Q: What does the Bethe-Salpeter equation (on r²SCAN's bands, from G0W0's gap) give for scheelite-type CaMoO4 [I41/a] (gap: G0W0)?
A: The computed first bright exciton energy (based on the G0W0 gap) is 4.54 eV.

Q: What does the Bethe-Salpeter equation (on r²SCAN's bands, from G0W0's gap) give for In2(CN2)3 [R-3c] (gap: G0W0)?
A: The computed first bright exciton energy (based on the G0W0 gap) is 3.68 eV.

Task: estimate the the Bethe-Salpeter equation (on r²SCAN's bands, from G0W0's gap) result for (NO2)SbF6 [Cmmm] (gap: G0W0).
Answer: computed first bright exciton energy (based on the G0W0 gap) 7.58 eV

Q: What does the Bethe-Salpeter equation (on r²SCAN's bands, from G0W0's gap) give for cubic Na2MoO4 (gap: G0W0)?
A: The computed first bright exciton energy (based on the G0W0 gap) is 4.86 eV.

Q: What does the Bethe-Salpeter equation (on r²SCAN's bands, from G0W0's gap) give for orthorhombic PbCl2 (gap: G0W0)?
A: The computed first bright exciton energy (based on the G0W0 gap) is 5.33 eV.

Q: What does the Bethe-Salpeter equation (on r²SCAN's bands, from G0W0's gap) give for columbite CaNb2O6 (gap: G0W0)?
A: The computed first bright exciton energy (based on the G0W0 gap) is 4.92 eV.